First-principles data

F/Si(100)-(2×1) (two F per dimer, one on each atom), one impact of a neutral 25 eV F atom, incident along the normal, on a line that passes 1.31 Å from Si 2.5 Å below the top and 0.63 Å from Si 3.9 Å below the top, slab at 0 K, depths below the host's highest atom, negative above it by r2SCAN molecular dynamics (remark: one trajectory, not a mean) => kinetic energy of the projectile (at 0.6 fs) 25.24 eV, kinetic energy of the projectile (at 4.5 fs) 25.23 eV, kinetic energy of the projectile (at 8.4 fs) 25.25 eV, kinetic energy of the projectile (at 12.4 fs) 25.36 eV, kinetic energy of the projectile (at 16.3 fs) 25.88 eV, kinetic energy of the projectile (at 20.1 fs) 26.87 eV